{"formula": "diamond-cubic germanium", "case": "substitutional Ru dopant (Ru_Ge), at the measured lattice, charge -1, spin 1/2, about C3v symmetry, nucleus: Ge with 4 Ge at 2.44 to 2.45 Å, 10.16 Å from the atom with the most spin, mean of 3 alike", "xc": "hybrid DFT (HSE06)", "remark": "sensitive to the k-mesh; the isotropic part lacks core polarization", "⁷³Ge Fermi contact hyperfine interaction [MHz]": -9.81, "b(⁷³Ge) (hyperfine tensor with A∥ = a + 2b) [MHz]": -0.27}
{"formula": "m-zirconium oxide", "case": "Ge-Ge pair (Ge_Zr–Ge_Zr), charge -1, spin 1/2, about C1 symmetry, nucleus: Ge with 3 O at 1.83 to 1.87 Å, part of the defect and with the most spin", "xc": "r2SCAN on HSE06 geometries", "remark": "this charge is never the stable one; the isotropic part lacks core polarization", "⁷³Ge Fermi contact hyperfine interaction [MHz]": -987, "b(⁷³Ge) (hyperfine tensor with A∥ = a + 2b) [MHz]": -15.1}
{"formula": "rutile GeO2", "sg": "P42/mnm", "case": "Tc on Ge's site, charge -1, spin 1, about D2h symmetry, nucleus: Ge with 6 O at 1.84 to 1.92 Å, 3.46 Å from the atom with the most spin, mean of 4 alike", "xc": "r2SCAN on HSE06 geometries", "remark": "the isotropic part lacks core polarization", "⁷³Ge Fermi contact hyperfine interaction [MHz]": -6.39, "b(⁷³Ge) (hyperfine tensor with A∥ = a + 2b) [MHz]": -0.19}
{"formula": "zinc-blende SiGe", "case": "Ir on the Si site (Ir_Si), an ordered alloy, charge 0, spin 1/2, about C3v symmetry, nucleus: Ge with 4 Si at 2.40 Å, 5.99 Å from the atom with the most spin, mean of 3 alike", "xc": "DD-PBE0 on HSE06 geometries", "remark": "the isotropic part lacks core polarization", "⁷³Ge Fermi contact hyperfine interaction [MHz]": -8.81, "b(⁷³Ge) (hyperfine tensor with A∥ = a + 2b) [MHz]": -1.34}
{"formula": "beta-gallia", "case": "Fe-Ge pair (Fe_Ga–Ge_Ga), charge +1, spin 5/2, on the Ga site with 4 O at a mean 1.84 Å and the Ga site with 6 O at a mean 2.00 Å, about C1 symmetry, nucleus: Ge with 4 O at 1.75 to 1.77 Å, part of the defect, 3.51 Å from the atom with the most spin", "xc": "r2SCAN on HSE06 geometries", "remark": "the isotropic part lacks core polarization", "⁷³Ge Fermi contact hyperfine interaction [MHz]": -0.53, "b(⁷³Ge) (hyperfine tensor with A∥ = a + 2b) [MHz]": -0.05}
{"formula": "diamond (carbon)", "case": "Ge-S pair (Ge_C–S_C), charge -1, spin 1/2, about Cs symmetry, nucleus: Ge with 3 C at 1.77 to 1.78 Å and 1 S at 1.98 Å, part of the defect, 2.71 Å from the atom with the most spin", "xc": "DD-PBE0 on HSE06 geometries", "remark": "the isotropic part lacks core polarization", "⁷³Ge Fermi contact hyperfine interaction [MHz]": -15.1, "b(⁷³Ge) (hyperfine tensor with A∥ = a + 2b) [MHz]": -0.29}